Simulation summary

According to DFT-PBEsol, Nb3AsS6 [P21/m] has a calculated band-gap energy of 0.00 eV.

According to GFN1-xTB (tight binding), NbW2SSe5 [Cm] has a calculated band-gap energy of 0.00 eV.

Experimentally, bulk Au3Cu (ordered L1_2, Pm-3m) has a band gap of 0 eV (metallic, no gap). At the BEEF-vdW level, the Au3Cu (11-20) surface [R-3m] (8.5 Å film) shows a calculated band-gap energy of 0.00 eV.

At the hybrid DFT (HSE06) level, the (100) surface of TiV3 [P4/nmm] (7.5 Å film) shows a calculated band-gap energy of 0.00 eV.